formula & symmetry & method & remark & calculated band gap [eV] \\
\hline
Cs2Pt3US6 & Fmmm & HSE06 hybrid DFT & - & 2.13 \\
ZnAu$_{8}$Sc$_{2}$ & Immm, No. 71 & HSE06 hybrid DFT & - & 0.00 \\
PdCa$_{2}$K$_{3}$O$_{6}$ & C2/m, No. 12 & HSE06 hybrid DFT & - & 0.57 \\
Ni$_{2}$FeMo & I$\bar{4}$m2, No. 119 & r2SCAN meta-GGA & - & 0.00 \\
MgP$_{2}$O$_{6}$ & C2/c, No. 15 & GW (G₀W₀@r²SCAN) & - & 9.80 \\
C9H12N4S2 & Fdd2 & r²SCAN+rVV10 & - & 3.41 \\
Pd$_{9}$ScCa$_{2}$ & P4/mmm, No. 123 & r2SCAN meta-GGA & - & 0.00 \\
Sc$_{3}$NTe$_{3}$ & P2$_{1}$/c, No. 14 & HSE06 hybrid DFT & - & 1.28 \\
PrKP$_{4}$O$_{12}$ & C2/c, No. 15 & HSE06 hybrid DFT & 4f levels left out & 7.41 \\
RhBr2Cl & Fddd & HSE06 hybrid DFT & - & 2.88 \\
RbAlSe$_{2}$O$_{8}$ & P$\bar{3}$m1, No. 164 & HSE06 hybrid DFT & - & 5.23 \\
Ba5PbS6 & C2/m & HSE06 hybrid DFT & - & 3.06 \\
PbTlCsS$_{2}$ & C2/m, No. 12 & HSE06 hybrid DFT & - & 1.76 \\
Be$_{2}$LaRbF$_{8}$ & R$\bar{3}$, No. 148 & r2SCAN meta-GGA & - & 6.07 \\
MnFrBr$_{3}$ & P6$_{3}$/mmc, No. 194 & HSE06 hybrid DFT & - & 4.72 \\
K2SrCu(NO2)6 & Fmmm & r²SCAN+U & - & 1.18 \\
C11H10AgN3O3 & P2/c & HSE06 hybrid DFT & - & 3.97 \\
Hg2C2S3I4 & P21/c & r²SCAN+rVV10 & - & 1.95 \\
NbTa$_{2}$In$_{2}$S$_{6}$ & R32, No. 155 & r2SCAN meta-GGA & - & 0.00 \\
Pt$_{3}$Ti$_{2}$Mg & Cmmm, No. 65 & r2SCAN meta-GGA & - & 0.00 \\
Rb3La3PaS8 & R-3m & HSE06 hybrid DFT & - & 1.83 \\
SiF4 & I-43m & HSE06 hybrid DFT & - & 10.31 \\
USrNa$_{2}$Br$_{8}$ & P2/m, No. 10 & HSE06 hybrid DFT & - & 2.89 \\
V$_{2}$CuTe$_{4}$ & Fd$\bar{3}$m, No. 227 & r²SCAN+rVV10 & - & 0.00 \\